First-principles data

gas-phase dissociation LaCl2(OSiMe3) → LaCl(OSiMe3) + Cl by CCSD(T)//ωB97X-D3(BJ) (remark: not checked against measurements) → ΔE_diss(0 K) 5.24 eV
SiF3 + OAc dissociation channel of the isolated SiF3(OAc) molecule by CCSD(T)//ωB97X-D3(BJ) (remark: not checked against measurements) → ΔE_diss(0 K) 5.49 eV
TeCl + NiPr2 dissociation channel of the isolated TeCl(NiPr2) molecule by PBE0-D3(BJ)//ωB97X-D3(BJ) (remark: not checked against measurements) → ΔE_diss(0 K) 1.95 eV
the gas-phase dissociation GaMe3(OMe2) → GaMe2(OMe2) + CH3 by CCSD(T)//ωB97X-D3(BJ) (remark: not checked against measurements) → ΔE_diss(0 K) 3.37 eV
gas-phase dissociation Sb(NMe2)3 → Sb(NMe2)2 + NMe2 by CCSD(T)//ωB97X-D3(BJ) (remark: not checked against measurements) → ΔE_diss(0 K) 2.43 eV
gas-phase dissociation Co(EtCp)F → CoF + EtCp by r2SCAN-D4//ωB97X-D3(BJ) (remark: not checked against measurements; a ground state's spin is unsure) → ΔE_diss(0 K) 3.54 eV
gas-phase dissociation NbCl5(PMe3) → NbCl5 + PMe3 by r2SCAN-D4//ωB97X-D3(BJ) (remark: not checked against measurements) → ΔE_diss(0 K) 1.27 eV
the gas-phase dissociation W(CO)4 → W(CO)3 + CO by CCSD(T)//ωB97X-D3(BJ) (remark: not checked against measurements) → ΔE_diss(0 K) 1.78 eV
the gas-phase dissociation AlMe2(StBu) → AlMe2 + StBu by CCSD(T)//ωB97X-D3(BJ) (remark: not checked against measurements) → ΔE_diss(0 K) 4.02 eV
gas-phase dissociation GeCl2(OiPr) → GeCl(OiPr) + Cl by CCSD(T)//ωB97X-D3(BJ) (remark: not checked against measurements) → ΔE_diss(0 K) 1.79 eV
gas-phase dissociation SnHEt3 → SnEt3 + H by CCSD(T)//ωB97X-D3(BJ) (remark: not checked against measurements) → ΔE_diss(0 K) 3.23 eV
the gas-phase dissociation Cr(CO)4(NH3) → Cr(CO)3(NH3) + CO by ωB97M-V//ωB97X-D3(BJ) (remark: not checked against measurements) → ΔE_diss(0 K) 1.36 eV
gas-phase dissociation SnMe3Et → SnMe3 + C2H5 by CCSD(T)//ωB97X-D3(BJ) (remark: not checked against measurements) → ΔE_diss(0 K) 2.85 eV
the gas-phase dissociation Sn(hmds)(OH) → Sn(hmds) + OH, hmds: bis(trimethylsilyl)amido by B2GP-PLYP-D3(BJ)//ωB97X-D3(BJ) (remark: not checked against measurements) → ΔE_diss(0 K) 4.00 eV